## F-43m HfPdSn(110) on I41/amd YPO4(100)
r2SCAN+rVV10 results
work of separation W_sep: 1.62 J/m2
minimum interfacial distance: 2.09 Å
interfacial dipole: 0.58 eV

## crystalline Nb3Al on amorphous ZrO2 with 4.5 O/nm² between them
r2SCAN results
remark: a learned potential made the glass
workfunction of the detached gate metal: 4.688 eV
unrelaxed work of separation: 3.113 J/m2

## GaN with an a-Si0.7Ga0.3O1.13N0.48 overlayer
r2SCAN results
remark: a learned potential made the glass
gate insulator density ρ_ins: 2.935 g cm⁻³
high-frequency dielectric constant of the insulator: 2.753

## GaSb–Al0.25Ga0.75As0.3125Sb0.6875 heterointerface, strained to GaSb (001)
HSE06 + SOC results
conduction band discontinuity ΔEc (positive if higher in Al0.25Ga0.75As0.3125Sb0.6875): -0.100 eV
valence band discontinuity ΔEv (positive if higher in GaSb): 0.160 eV
calculated band gap of GaSb: 0.589 eV
calculated band gap of Al0.25Ga0.75As0.3125Sb0.6875: 0.649 eV